Compound, Symmetry, Method, Remark, ΔH_mix relative to NaMgSb (P4/nmm) and KMgSb (P4/nmm) [meV per atom]
K₃NaMg₄Sb₄, #107, LAK, doubtful: it includes the strain energy of another functional's geometry, 9.258